{"formula": "pristine (110) face of RuAl", "case": "ordered monolayer of the sulfonic acid C12H26O3S (R-SO3H → RSO3* + ½ H2, R = dodecyl), 3.99 molecules per nm², 1 per cell", "xc": "BEEF-vdW on rev-vdW-DF2 geometries", "remark": "this kind of calculation missed its lab check; r2SCAN+rVV10's magnetism here may be an artefact; such changes were mostly too negative", "ΔΦ [eV]": -2.35}
{"formula": "(111) face of bare nickel", "case": "ordered monolayer of the thiol C18H38S (R-SH → RS* + ½ H2, R = octadecyl), 3.85 molecules per nm², 1 per cell", "xc": "optB88-vdW on rev-vdW-DF2 geometries", "remark": "this kind of calculation missed its lab check; such changes were mostly too negative; noisy by about 0.05 eV", "ΔΦ [eV]": -1.79}
{"formula": "pristine (110) face of RuO2", "case": "ordered monolayer of the carboxylic acid C5H10O2 (R-COOH → RCOO* + H*, R = butyl, H* on a surface anion), 2.55 molecules per nm², 1 per cell", "xc": "optB88-vdW on rev-vdW-DF2 geometries", "remark": "this kind of calculation missed its lab check; r2SCAN+rVV10's magnetism here may be an artefact; such changes were mostly too negative; noisy by about 0.05 eV; without spin, though the layer may be magnetic", "ΔΦ [eV]": -0.96}
{"formula": "(110) face of bare copper", "case": "ordered monolayer of the amine C4H11N (R-NH2 → RNH2*, R = butyl), 4.46 molecules per nm², 2 per cell", "xc": "optB88-vdW on rev-vdW-DF2 geometries", "remark": "this kind of calculation missed its lab check; such changes were mostly too negative; noisy by about 0.05 eV; a thicker slab binds a little more weakly", "ΔΦ [eV]": -2.50}
{"formula": "bare Co(0001)", "case": "ordered monolayer of the thiol C18H38S (R-SH → RS* + ½ H2, R = octadecyl), 4.76 molecules per nm², 1 per cell", "xc": "r2SCAN+rVV10 on rev-vdW-DF2 geometries", "remark": "this kind of calculation missed its lab check; such changes were mostly too negative", "ΔΦ [eV]": -1.93}
{"formula": "bare Ta(110)", "case": "ordered monolayer of the alcohol C8H18O (R-OH → RO* + ½ H2, R = octyl), 3.72 molecules per nm², 2 per cell", "xc": "rev-vdW-DF2", "remark": "this kind of calculation missed its lab check; such changes were mostly too negative", "ΔΦ [eV]": -2.03}
{"formula": "hydroxylated rutile SnO2(110), with 4.7 terminal OH and 4.7 bridging OH per nm²", "case": "ordered monolayer of the silanetriol C18H40O3Si (O-H* + R-Si(OH)3 → O-Si(OH)2R* + H2O, R = octadecyl), 4.66 molecules per nm², 2 per cell", "xc": "BEEF-vdW on rev-vdW-DF2 geometries", "remark": "this kind of calculation missed its lab check; sensitive to the slab's thickness; such changes were mostly too negative; the silanes aren't cross-linked", "change in work function after coating, taken as the vacuum-level step with band bending neglected [eV]": 0.08}
{"formula": "pristine (110) face of NiAl", "case": "ordered monolayer of the thiol C10H5F17S (R-SH → RS* + ½ H2, R = 1H,1H,2H,2H-perfluorodecyl), 2.47 molecules per nm², 2 per cell", "xc": "optB88-vdW on rev-vdW-DF2 geometries", "remark": "this kind of calculation missed its lab check; such changes were mostly too negative; noisy by about 0.05 eV", "ΔΦ [eV]": 0.10}
{"formula": "clean wz-ZnO(10-10) surface", "case": "ordered monolayer of the carboxylic acid C7H6O2 (R-COOH → RCOO* + H*, R = phenyl, H* on a surface anion), 3.98 molecules per nm², 2 per cell", "xc": "rev-vdW-DF2", "remark": "this kind of calculation missed its lab check; such changes were mostly too negative", "change in work function after coating, taken as the vacuum-level step with band bending neglected [eV]": -0.78}
{"formula": "unmodified HfO2(001) in the monoclinic phase", "case": "ordered monolayer of the carboxylic acid C13H23F3O2 (R-COOH → RCOO* + H*, R = 12,12,12-trifluorododecyl, H* on a surface anion), 2.53 molecules per nm², 2 per cell", "xc": "BEEF-vdW on rev-vdW-DF2 geometries", "remark": "this kind of calculation missed its lab check; such changes were mostly too negative; the surface may rebuild to a lower form; includes a rearrangement of the surface", "change in work function after coating, taken as the vacuum-level step with band bending neglected [eV]": -0.57}
{"formula": "(111) face of bare rhodium", "case": "ordered monolayer of the phosphonic acid C6H7O3P (R-PO(OH)2 → RPO3H* + ½ H2, R = phenyl), 4.6 molecules per nm², 2 per cell", "xc": "BEEF-vdW on rev-vdW-DF2 geometries", "remark": "this kind of calculation missed its lab check; such changes were mostly too negative", "ΔΦ [eV]": -2.16}
{"formula": "bare CoSi2(111), ending in a Si-Co-Si trilayer", "case": "ordered monolayer of the thiol C18H38S (R-SH → RS* + ½ H2, R = octadecyl), 5.47 molecules per nm², 2 per cell", "xc": "rev-vdW-DF2", "remark": "this kind of calculation missed its lab check; such changes were mostly too negative", "ΔΦ [eV]": -2.04}
{"formula": "bare rutile TiO2(110)", "case": "ordered monolayer of the thiol C11H24OS (R-SH → RS* + H*, R = 11-hydroxyundecyl, H* on a surface anion), 3.49 molecules per nm², 2 per cell", "xc": "rev-vdW-DF2", "remark": "this kind of calculation missed its lab check; sensitive to the slab's thickness; such changes were mostly too negative; protons moved, so the layer isn't quite the equation's product", "change in work function after coating, taken as the vacuum-level step with band bending neglected [eV]": -1.36}
{"formula": "bare θ-TaN(0001), ending in Ta", "case": "ordered monolayer of the thiol C8H18S (R-SH → RS* + ½ H2, R = octyl), 3.84 molecules per nm², 2 per cell", "xc": "rev-vdW-DF2", "remark": "this kind of calculation missed its lab check; such changes were mostly too negative", "ΔΦ [eV]": -1.95}
{"formula": "unmodified ZrO2(001) in the monoclinic phase", "case": "ordered monolayer of the alcohol C10H5F17O (R-OH → RO* + H*, R = 1H,1H,2H,2H-perfluorodecyl, H* on a surface anion), 1.86 molecules per nm², 1 per cell", "xc": "r2SCAN+rVV10 on rev-vdW-DF2 geometries", "remark": "this kind of calculation missed its lab check; such changes were mostly too negative; the surface may rebuild to a lower form; the reference surface relaxed to a lower form", "change in work function after coating, taken as the vacuum-level step with band bending neglected [eV]": -0.71}
{"formula": "(111) face of bare aluminum", "case": "ordered monolayer of the phosphonic acid C11H26NO3P (R-PO(OH)2 → RPO3H* + ½ H2, R = 11-aminoundecyl), 3.63 molecules per nm², 1 per cell", "xc": "optB88-vdW on rev-vdW-DF2 geometries", "remark": "this kind of calculation missed its lab check; such changes were mostly too negative; noisy by about 0.05 eV; a thicker slab binds a little more weakly", "ΔΦ [eV]": -2.30}
{"formula": "(111) face of Si with one Si–H bond per top-layer atom", "case": "ordered monolayer of the alkene C8H7F9 (Si-H* + R-CH=CH2 → Si-CH2CH2R*, R = 1H,1H,2H,2H-perfluorohexyl), 2.61 molecules per nm², 1 per cell", "xc": "BEEF-vdW on rev-vdW-DF2 geometries", "remark": "this kind of calculation missed its lab check; such changes were mostly too negative", "change in work function after coating, taken as the vacuum-level step with band bending neglected [eV]": 0.01}
{"formula": "pristine (10-10) face of GaN", "case": "ordered monolayer of the carboxylic acid C3H6O2 (R-COOH → RCOO* + H*, R = ethyl, H* on a surface anion), 3.04 molecules per nm², 1 per cell", "xc": "rev-vdW-DF2", "remark": "this kind of calculation missed its lab check; such changes were mostly too negative", "change in work function after coating, taken as the vacuum-level step with band bending neglected [eV]": -1.60}
{"formula": "bare α-Al2O3(1-102)", "case": "ordered monolayer of the thiol C12H26S (R-SH → RS* + H*, R = dodecyl, H* on a surface anion), 4.11 molecules per nm², 1 per cell", "xc": "BEEF-vdW on rev-vdW-DF2 geometries", "remark": "this kind of calculation missed its lab check; such changes were mostly too negative", "change in work function after coating, taken as the vacuum-level step with band bending neglected [eV]": 0.33}
{"formula": "4H-SiC(0001):OH, with a 1:1 ratio of OH to top-layer Si atoms", "case": "ordered monolayer of the aminosilane C10H16F9NSi (O-H* + R-SiMe2(NMe2) → O-SiMe2R* + HNMe2, R = 1H,1H,2H,2H-perfluorohexyl), 2.04 molecules per nm², 1 per cell", "xc": "r2SCAN+rVV10 on rev-vdW-DF2 geometries", "remark": "this kind of calculation missed its lab check; on the hexagonally stacked one of this polytype's two terraces; such changes were mostly too negative; the uncoated slab has two close forms, which differ in work function", "change in work function after coating, taken as the vacuum-level step with band bending neglected [eV]": 0.54}
{"formula": "(110) face of bare niobium", "case": "ordered monolayer of the thiol C6H6S (R-SH → RS* + ½ H2, R = phenyl), 4.34 molecules per nm², 2 per cell", "xc": "BEEF-vdW on rev-vdW-DF2 geometries", "remark": "this kind of calculation missed its lab check; such changes were mostly too negative", "ΔΦ [eV]": -1.72}
{"formula": "bare rutile GeO2(110)", "case": "ordered monolayer of the amine C12H27N (R-NH2 → RNH2*, R = dodecyl), 4.2 molecules per nm², 3 per cell", "xc": "optB88-vdW on rev-vdW-DF2 geometries", "remark": "this kind of calculation missed its lab check; sensitive to the slab's thickness; such changes were mostly too negative; not every molecule is bonded to the surface", "change in work function after coating, taken as the vacuum-level step with band bending neglected [eV]": -2.92}
{"formula": "bare Ir(111)", "case": "ordered monolayer of the phosphonic acid C10H6F17O3P (R-PO(OH)2 → RPO3H* + ½ H2, R = 1H,1H,2H,2H-perfluorodecyl), 3.14 molecules per nm², 2 per cell", "xc": "r2SCAN+rVV10 on rev-vdW-DF2 geometries", "remark": "this kind of calculation missed its lab check; such changes were mostly too negative", "ΔΦ [eV]": -0.28}
{"formula": "bare Au(111)", "case": "ordered monolayer of the carboxylic acid C12H24O3 (R-COOH → RCOO* + ½ H2, R = 11-hydroxyundecyl), 4.58 molecules per nm², 1 per cell", "xc": "optB88-vdW on rev-vdW-DF2 geometries", "remark": "this kind of calculation missed its lab check; such changes were mostly too negative; noisy by about 0.05 eV; without the herringbone reconstruction", "ΔΦ [eV]": -0.46}